Calculated properties

At the DFT (r2SCAN) level, the BaSrAg2Se2F2(1 0 0) surface [P4mm] (top layer BaAgSeF, then SrAgSeF and, on the other side, top layer SrAgSeF, then BaAgSeF) shows an averaged surface energy E_surf of 0.69 J/m2, an energy of occupied surface states above the valence band maximum of 0.50 eV and a directionally averaged mean tensile surface stress f of -0.2 N/m.